DFT results

| formula | space group | case | method | remark | result |
|---|---|---|---|---|---|
| clean (110) surface of GaAs | - | surface Ga atom (bonded to 3 As, and to Cl of the adsorbate; 0.5 Å below the adsorbate-free surface's top heavy atom) beside intact adsorbed ZrCl4, adsorbate coverage of 0.74 per nm² | r2SCAN on r2SCAN+rVV10 geometries | - | Bader charge on Ga in the ground state 0.76 e; Bader atomic charge q(Ga) in the core-hole final state, hole charge counted 0.71 e |
| β-gallium(III) oxide | #12 | Ga–Zn defect pair (Gaᵢ–Zn_Ga), q = +2, 4-fold coordinated Ga site, host Ga–O bond lengths 1.84–1.87 Å | DFT (r2SCAN) | - | Bader charge on a single Ga atom at 1.3 Å from the defect centre 1.89 e; Bader charge on a single O atom at 1.5 Å from the defect centre -1.27 e; O Bader charge averaged over 2 atoms located 2.1 Å from the center of the defect -1.29 e; Bader charge on a single O atom at 2.2 Å from the defect centre -1.28 e; Bader charge on a single Ga atom at 3.0 Å from the defect centre 1.92 e; O Bader charge averaged over 2 atoms located 3.1 Å from the center of the defect -1.30 e |
| bare GaN(10-10) | - | surface Ga atom (bonded to 3 N, and to F of the adsorbate; 0.1 Å below the adsorbate-free surface's top heavy atom) beside intact adsorbed XeF2, coverage 1.01 per nm² | r2SCAN on r2SCAN+rVV10 geometries | at best metastable, as a reacted form is lower | Bader charge on Ga in the ground state 1.67 e; Bader atomic charge q(Ga) in the core-hole final state, hole charge counted 2.00 e |